Calculations on the (11-20) surface of CdInAlO4 (R3m) (5.0 Å film) with DFT-PBE yield a surface energy per unit area of 0.90 J m-2.
With SevenNet-l3i5 (machine-learned potential), we obtain for orthorhombic NiSi(010) (Pmmn) (slab thickness = 4.9 Å) (remark: doubtful) a surface energy per unit area of 1.65 J m-2.